Computed values

hybrid DFT (HSE06) predicts that AgLuPd₂ (P4/mmm) (lattice parameters set to ScPd₂Ag values) has a DOS within ~0.2 eV of EF of 0.251 states/eV per atom and a Fermi velocity averaged over the Fermi surface of 3.342 10⁵ m/s.
DFT (r2SCAN) gives AgLaMg₅ (P4/mmm) a theoretical density of 3.415 g/cm^3, an average nearest-neighbor distance ⟨dNN⟩ of 2.989 Å, a unit cell dimension a of 4.769 Å, a c of 7.875 Å and a mean bond length at the Mg site for 11-fold coordination of 3.277 Å.
PET-OMAD-S (machine-learned potential) predicts that Al₆As₅N (P31m) has an atomic volume of 20.1 Å^3/atom.
rVV10 predicts that Hf₂SSe₅Ti (P3m1) (remark: without LO-TO splitting) has a highest phonon wavenumber at q = 0 (without LO–TO splitting) of 298 cm^-1.
PET-OMAD-S (machine-learned potential) gives CdHgSe₂ (I-42d) a bulk modulus K of 51 GPa.
PET-OMat-S (machine-learned potential) gives AlCuRu (I4mm) a bulk modulus K of 163 GPa.
DFT (LDA) predicts that BeZnTeS (Pm) has a CBM effective mass of 0.26 m_0.
OFR2 predicts that AgCaCdY (F-43m) has an E_form of -0.30 eV atom⁻¹.
DFT (r2SCAN) gives ZrNi2Cd3 (P6/mmm) an E_form of 0.09 eV atom⁻¹.
DFT (LDA) gives Mo₂SSe₂Te (R3m) (-1.2% (0001) biaxial strain) a theoretical VBM–CBM gap of 0.70 eV.
DFT (PBEsol) predicts that AlAs₂Bi₂Ga₃ (Cmm2) has a DOS within ~0.2 eV of EF of 0.046 states/eV per atom, an arithmetic mean of the Voigt and Reuss shear moduli of 28.46 GPa, a Young's modulus E in the Hill approximation of 72.38 GPa, a Hill-averaged Poisson ratio of 0.272, a polycrystalline longitudinal sound velocity of 3.831 km s⁻¹ and a polycrystalline shear wave velocity of 2.145 km s⁻¹.
hybrid DFT (HSE06) gives MoCu4Al3 (P4/mmm) a theoretical VBM–CBM gap of 0.00 eV.